{"formula": "FeCoB2", "sg": "Pmn21", "case": "neutral Co vacancy, 32-atom cell, from the pure elements", "xc": "MACE-MPA-0 (machine-learned potential)", "defect formation energy [eV]": 1.5}
{"formula": "TiMoCu2", "sg": "Pmn2_1, #31", "xc": "MACE-MPA-0 (machine-learned potential)", "lowest optical phonon frequency at Γ (imaginary shown as negative) [cm-1]": 54.35}